Calculated properties

According to PET-OMAD-S (machine-learned potential), rhombohedral Cs3Rb2AuSb2 in R-3m has a Voigt–Reuss–Hill shear modulus of 7.25 GPa, a VRH-averaged elastic modulus E of 18.76 GPa, an elastic stiffness constant C11 of 28.42 GPa, an elastic stiffness constant C12 of 12.02 GPa, an elastic stiffness constant C13 of 4.66 GPa and an elastic stiffness constant C33 of 36.85 GPa.